CdK2Se2O6 (R-3m, No. 166), (0001) in-plane biaxial strain of -0.5% | PBE | energy relative to the unstrained cell: 0.408 meV/atom | mean in-plane stress, positive in tension: -0.585 GPa
TiMoAlC (P-3m1) | PET-OMat-S (machine-learned potential) | lowest optical phonon at the zone centre (negative if imaginary): 88.65 cm⁻¹